First-principles data

3C-carborundum, Mn_Si center, μ_tot(q = 0) = 3 μB, μ_tot(q = -1) = 4 μB; HISS (remark: this method missed its lab check); (0/-) acceptor level above the valence band 1.73 eV; (0/-) acceptor level below the conduction band 1.02 eV
elemental silicon-I, Pt_Si–As_Si center, μ_tot(q = 0) = 1 μB, μ_tot(q = -1) = 2 μB; DD-r²SCAN (remark: the spin is unsure); (0/-) acceptor level above the valence band 0.97 eV; (0/-) acceptor level below the conduction band 0.18 eV
alpha-aluminium oxide, H_i–Zn_Al center, μ_tot(q = +1) = 1 μB, μ_tot(q = 0) = 0 μB; DD-r²SCAN; (+/0) donor level above the valence band 1.58 eV; (+/0) donor level below the conduction band 8.57 eV
2H-aluminium nitride, Re_Al center, spin-polarized, total moment 0 μB at charge state 0 and 1 μB at charge state -1, not the lowest-energy structure but a metastable one at charge state -1; HSE06; (0/-) acceptor level above the valence band 4.61 eV; (0/-) acceptor level below the conduction band 0.98 eV
one Ge interstitial in carbon-doped oxide (SiCOH) with one in four bridges being CH2, lowest-energy site per supercell, averaged over supercells; DD-PBE0 on r²SCAN geometries (remark: not checked against measurements; the glass is a bond-switching model); (2+/+) double donor level above the valence band 2.85 eV; (+/0) donor level above the valence band 3.39 eV
zinc-blende cadmium(II) telluride, Re_Cd center, spin-polarized, total moment 4 μB at charge state +1 and 5 μB at charge state 0, not the lowest-energy structure but a metastable one at charge state +1; DD-r²SCAN; (+/0) donor level above the valence band 0.70 eV; (+/0) donor level below the conduction band 1.10 eV
monoclinic hafnium dioxide (No. 14), Ti_Hf–Mg_Hf center, μ_tot(q = -2) = 0 μB, μ_tot(q = -3) = 1 μB; HSE06 (remark: the pair isn't bound at some charges); (2-/3-) triple acceptor level above the valence band 4.37 eV; (2-/3-) triple acceptor level below the conduction band 1.35 eV
quartz (silicon dioxide) (No. 154), Cu_i–Ga_Si center, global-minimum configuration found for each charge state; HSE06 (remark: not checked against measurements); (+/0) donor level above the valence band 2.74 eV; pressure coefficient of ε(+1/0) − E_V 49 meV/GPa; pressure coefficient of the (+1/0) transition level relative to the conduction band, as depth below the CBM 56 meV/GPa
cubic calcium difluoride, La_Ca center, μ_tot(q = +1) = 0 μB, μ_tot(q = 0) = 1 μB; r2SCAN (remark: this method missed its lab check); (+/0) donor level above the valence band 7.37 eV; (+/0) donor level below the conduction band 0.66 eV
monoclinic zirconium oxide, Ta_Zr–Sc_Zr center, global-minimum configuration found for each charge state; DD-r²SCAN (remark: its two charges lie on unlike sites or axes; not checked against measurements); (0/-) acceptor level above the valence band 5.19 eV; pressure coefficient of ε(0/-1) − E_V 19 meV/GPa; pressure coefficient of the (0/-1) transition level relative to the conduction band, as depth below the CBM -18 meV/GPa
BiSbTe3 (No. 10), C_Te center, ordered alloy structure, 1a position with a local environment of 4 Sb and 2 Bi, site–neighbour distances averaging 3.21 Å; r²SCAN+rVV10 with HSE06 band edges + a hydrogenic model with r²SCAN's band mass (remark: an unsure finite-size correction; spin-orbit coupling matters here, and is left out; this method missed its lab check); (0/-) acceptor level above the valence band 0.00 eV; (0/-) acceptor level below the conduction band 0.60 eV; (-/2-) double acceptor level above the valence band 0.00 eV; (-/2-) double acceptor level below the conduction band 0.60 eV
cassiterite (stannic oxide), Cd_Sn center; r²SCAN with HSE06 band edges (remark: the host's gap may be too narrow); (-/2-) double acceptor level above the valence band 1.79 eV; (-/2-) double acceptor level below the conduction band 1.06 eV
ordered Hf0.5Zr0.5O2 (No. 2), Y_Hf center, alloy with ordered site occupancies; HSE06 (remark: the host's gap may be too narrow; not checked against measurements); (+/-) transition level above the valence band 0.85 eV; (+/-) transition level below the conduction band 4.60 eV
ordered Ga0.5Al0.5Sb (No. 115), Mg_i center, alloy with ordered site occupancies; DD-RSH-CAM (remark: a lower state may be missing; the guest may have taken a host atom's site; spin-orbit coupling matters here, and is left out; this method missed its lab check); (2+/0) transition level above the valence band 0.52 eV; (2+/0) transition level below the conduction band 0.64 eV
β-Ga2O3 (C2/m), Ca on Ga's site next to Sn on Ga's site, in its lowest form at each charge; HSEsol (remark: not checked against measurements); (+/0) donor level above the valence band 0.45 eV; pressure coefficient of ε(+1/0) − E_V 11 meV/GPa; pressure coefficient of the (+1/0) transition level relative to the conduction band, as depth below the CBM 33 meV/GPa
2H-molybdenum(IV) telluride (No. 194), F_Te center; DD-RSH-CAM (remark: this method missed its lab check); (+/0) donor level above the valence band 0.44 eV; (+/0) donor level below the conduction band 0.70 eV
β-trisilicon tetranitride, H_i–Ge_Si center, spin-polarized, total moment 1 μB at charge state -2 and 0 μB at charge state -3, not the lowest-energy structure but a metastable one at charge state -3; DD-r²SCAN (remark: it has rearranged away from the named sites; one charge is never the lowest (negative U); the pair isn't bound at some charges); (2-/3-) triple acceptor level above the valence band 6.45 eV; (2-/3-) triple acceptor level below the conduction band 0.50 eV
ordered In0.5Al0.5P (No. 115), Be_In center; HSE06 + a hydrogenic model with r²SCAN's band mass (remark: not checked against measurements); (0/-) acceptor level above the valence band 0.06 eV; (0/-) acceptor level below the conduction band 2.21 eV
C-type scandium(III) oxide, Si_O center; HSE06 (remark: the host's gap may be too narrow); (4+/3+) transition level above the valence band 3.75 eV; (4+/3+) transition level below the conduction band 1.97 eV; (3+/0) transition level above the valence band 3.85 eV; (3+/0) transition level below the conduction band 1.86 eV
hexagonal lanthanum(III) oxide, Sn_La center, spin-polarized, total moment 0 μB at charge state -1 and 1 μB at charge state -2, not the lowest-energy structure but a metastable one at charge state -1; HSE06 (remark: one charge is never the lowest (negative U); the host itself traps this carrier about as well); (-/2-) double acceptor level above the valence band 4.90 eV; (-/2-) double acceptor level below the conduction band 0.34 eV
MgAl2O4 spinel (Fd-3m), interstitial Ru; HSE06 (remark: a lower state may be missing; less sure for a partly filled d or f shell; the host's gap may be too narrow; this method missed its lab check); (3+/2+) triple donor level above the valence band 2.54 eV; (3+/2+) triple donor level below the conduction band 4.64 eV; (0/-) acceptor level above the valence band 5.55 eV; (0/-) acceptor level below the conduction band 1.63 eV; (-/2-) double acceptor level above the valence band 6.55 eV; (-/2-) double acceptor level below the conduction band 0.64 eV
Sc_Hf defect in a free-standing 1T-HfS2 monolayer; r²SCAN+rVV10 (remark: depends on the cell's size; such values missed their lab check); (+/0) donor level above the valence band -0.66 eV; (+/0) donor level below the conduction band 2.28 eV; (+1/0) charge transition level relative to the vacuum level -7.37 eV
added Al atom in a-GeSe2, lowest-energy site per supercell, averaged over supercells; DD-PBE0 on r²SCAN geometries (remark: not checked against measurements; a learned potential made the glass; the guest binds to a flaw of the glass in some cells; a charge between them is left out, as it didn't stay on the guest; inside a band); (3+/+) transition level above the valence band -0.04 eV
anatase TiO2 (I41/amd), Cu on Ti's site, net spin 2 μB at charge -1 and 1 μB at charge -2; HISS (remark: this method missed its lab check); (-/2-) double acceptor level above the valence band 1.91 eV; (-/2-) double acceptor level below the conduction band 2.56 eV